Simulation summary

crystal, symmetry, method, ρ(300 K) [μΩ cm], measured
titanium digermanide, #63, r2SCAN, 27.0, TiGe2 (Fddd): resistivity = 20 μΩ cm
BaAu5, P6/mmm, PBEsol with spin–orbit coupling, 29.0, -
Cu₂Sn₂Sr, #12, PBEsol with spin–orbit coupling, 18.0, -
AsTiZr, #139, r2SCAN, 20.0, -
In₈IrLa₂, #123, PBEsol with spin–orbit coupling, 24.0, -
Y5GaSe4, I4/m, r2SCAN, 28.0, -
Co₃Ga₂Ge, #65, PBEsol, 11.0, -
Hf₅Sb₃Zn, #193, PBEsol with spin–orbit coupling, 67.0, -
IrLaP, #109, r2SCAN, 100.0, -
Co₃NiPt₄, #139, PBEsol, 4.5, -
Ni₅Pt₃, #123, PBEsol, 4.3, -
Al₃V₄, #139, r2SCAN, 20.0, -
LaBiS, P4/nmm, PBEsol with spin–orbit coupling, 14.0, -
BaGe₃Pt, #107, r2SCAN, 21.0, -
NiPt₃Si₄, #11, r2SCAN, 23.0, -
Rh2As, Fm-3m, r2SCAN, 4.5, -
NbB3, C2/c, PBEsol, 17.0, -
Ga₆LaPt, #123, PBEsol with spin–orbit coupling, 25.0, -
HfZrAl4, F-43m, r2SCAN, 31.0, -
YNiGe3, Cmmm, r2SCAN, 28.0, -
CdNi₄Sc, #216, r2SCAN, 12.0, -
AgGa₅Sc₃, #189, r2SCAN, 68.0, -
CuScSi, #62, r2SCAN, 49.0, -
CN₂Zr₃, #164, r2SCAN, 16.0, -